Crystal & Space group & System & Theory & Remark & Directional harmonic mean hole mass ⟨1/m$_{h}$*⟩⁻¹ [m0] \\
\hline
triclinic C$_{4}$H$_{8}$N$_{2}$O$_{2}$Se & P$\bar{1}$ & +3% axial strain along [010] at fixed cross-section & r2SCAN+rVV10 & doubtful & 3.942 \\
triclinic InAsS$_{3}$Se & P1 & using the InPS$_{3}$Se cell parameters & GGA-PBEsol & doubtful & 0.418 \\